DFT results

the reaction CH3C(CH2)(CH3)N* → CH3C(CH2)CH3* + N* on Si-terminated Mo3Si(110) was studied in r2SCAN+rVV10//rev-vdW-DF2 (remark: the same calculation in rev-vdW-DF2 missed its lab check), where its forward barrier E$_a$,fwd, referenced to the adsorbed reactant equals 1.17 eV.

Within ωB97M-V/SMD//B3LYP-D4, the second transition state in the aqueous cleavage of the W-O bond of WO2(OH)-OWO2OH (a cluster model of WO3) by acetic acid (3 further explicit waters, etchant at 1 mol/L, a path on which the metal first binds the new group; at this point: H transfer) is found to have a W–O(leaving group) Wiberg bond index of 0.35, an intrinsic atomic orbital partial charge on the central tungsten atom of 2.05 e and an IAO partial charge of the leaving oxygen atom of -0.88 e.

Within a collision-limit estimate on ωB97M(2)//PBE0-D3(BJ), the gas-phase reaction SbH2(NCO) → SbH2 + NCO (remark: not checked against measurements) is found to have a log10 of an upper bound on the high-pressure rate constant in s⁻¹ at 200 °C of -17.3, a log10 of an upper bound on the high-pressure rate constant in s⁻¹ at 300 °C of -11.2 and a log10 of an upper bound on the high-pressure rate constant in s⁻¹ at 400 °C of -6.9.

GaN:Sc (25 cat%), layered hexagonal structure with the layers fixed flat (ε$_{xx}$ = ε$_{yy}$ = -2% referred to the wurtzite phase's (0001) plane, one SQS realization, Ga$_{36}$Sc$_{12}$N$_{48}$) was studied in r2SCAN+rVV10, where its Q$_{Bader}$(Ga), mean equals 1.67 e, its Q$_{Bader}$(Sc), mean equals 1.88 e and its Q$_{Bader}$(N), mean equals -1.72 e.

the protolytic elimination of HCl from IrCl3 + HI to form IrCl2I in the gas phase was studied in ωB97X-D3(BJ), where its reacting Ir-Cl bond length in reactant 1 equals 2.18 Å, its MBO of the reacting Ir–Cl bond in reactant 1 equals 1.14, its first reactant's Hirshfeld charge on iridium equals 0.28 e, its length of the reacting H–I bond in the second reactant equals 1.61 Å and its H–I Mayer bond order in the second reactant (reacting bond) equals 0.99.

An O atom (bonded to 3 Zn; 2.81 Å from the defect) at an O vacancy (charge +2; the missing O was bonded to 4 Zn; nearest metals Zn at 2.1 Å, Zn at 2.5 Å, Zn at 2.6 Å, Zn at 2.7 Å and Zn at 3.7 Å) in a-In-Zn-O (cation ratio In:Zn = 1:5) was studied in DFT (r2SCAN) (remark: such values missed their lab check; a learned potential made the glass; includes a lasting rearrangement of the glass), where its ¹⁷O C_Q equals 2.52 MHz and its asymmetry parameter of the nuclear quadrupole interaction equals 0.47.

Within hybrid DFT (HSE06), W incorporated on the Hf sublattice (W$_{\mathrm{Hf}}$) in monoclinic HfO$_2$ (ground-state configuration in each charge state) (remark: not checked against measurements) is found to have a (0/+1) level relative to the valence band maximum of 3.47 eV, a pressure coefficient of the (+1/0) transition level relative to the valence band maximum of 11 meV/GPa and a pressure coefficient of E$_C$ − ε(+1/0) of -10 meV/GPa.

Within rev-vdW-DF2//r2SCAN+rVV10, the reaction GeH4(g) → GeH3* + H* (dissociative adsorption) at the two atoms of one dimer (bare Si and bare Si) on clean Si$_{0.25}$Ge$_{0.75}$(001)-(2×1) surface, pseudomorphically strained to Si (−3.0% strain) (lateral cell area of 2.36 nm²) (remark: r2SCAN+rVV10 missed its lab check on barriers; one random arrangement of the alloy; other bonds change too; the saddle covers only part of the step) is found to have an activation barrier from the adsorbed state of 0.40 eV and a ΔE$_{TS}$ with reactants at infinite separation as reference of 0.08 eV.

the CH$_3$C(C)CCH$_2$* + O* → CH$_3$C(C)CCH* + OH* step on the (0001) surface of Ru was studied in rev-vdW-DF2, where its C–H distance in the transition state, breaking bond equals 1.47 Å, its hydrogen-oxygen distance in the activated complex (bond being formed) equals 1.29 Å, its ν$_{imag}$ of the transition state (magnitude, slab frozen) equals 1574 cm^-1, its net Bader charge on the adsorbate in the activated complex equals -1.53 e and its ΔZPE‡ (forward) equals -0.16 eV.

The etch step (*O)3SiF + HCl(g) → (*O)2SiClF + *OH (HCl breaking the Si-O back bond) on a-SiO$_2$ with a free-OH surface coverage of 1.4 groups/nm² (Si site with initial bond lengths Si-F 1.58 Å and Si-O 1.63, 1.63, 1.65 Å, breaking the 1.65 Å bond, 1.45 nm² cell) was studied in r2SCAN+rVV10 (remark: not checked against measurements; one patch of a glass that a learned potential made; one site of one small amorphous model; other bonds change too; the surface is metastable, as it has a lower form), where its reaction energy from separated reactants to product equals -1.30 eV.

The reaction SiH2Cl2(g) → SiHCl2* + H* (dissociative adsorption; SiHCl2 goes to the Ge atom and H to the Si atom) at neighbouring atoms of two dimers in one row (bare Si and bare Ge) on clean Si(001)-2×1 (2.36 nm² cell) was studied in transition-state theory on rev-vdW-DF2//r2SCAN+rVV10 (remark: r2SCAN+rVV10 missed its lab check on barriers; the path was followed in a higher electronic state), where its decadic logarithm of the rate per available site in 1/s, from the gas phase over the barrier, at 1 Torr and 400 °C equals 1.1, its decadic logarithm of the rate per available site in 1/s, from the gas phase over the barrier, at 1 Torr and 600 °C equals 1.2, its decadic logarithm of the rate per available site in 1/s, from the gas phase over the barrier, at 1 Torr and 800 °C equals 1.3, its decadic logarithm of the rate per available site in 1/s, from the gas phase over the barrier, at 1 Torr and 1000 °C equals 1.4, its log10(k/s⁻¹) from the adsorbed state at 400 °C equals 9.0 and its log10(k/s⁻¹) from the adsorbed state at 600 °C equals 9.6.

Within HSE06 on r2SCAN geometries, a Ga atom (bonded to 4 O; 3.68 Å from the defect) at an O vacancy holding one H (charge -1; as H on metal; the missing O was bonded to 1 In, 1 Ga and 1 Zn; nearest metals Zn at 1.6 Å, Ga at 2.1 Å, In at 2.7 Å, In at 3.6 Å and In at 3.7 Å) in InGaZnO$_4$ (amorphous, low density, 5.24 g/cm³) (remark: such values missed their lab check; a learned potential made the glass; metals trap two of the electrons, and in HSE06 such forms are almost never as stable as charge +1; includes a lasting rearrangement of the glass) is found to have a nuclear quadrupole coupling constant C_Q of ⁷¹Ga of 14.0 MHz.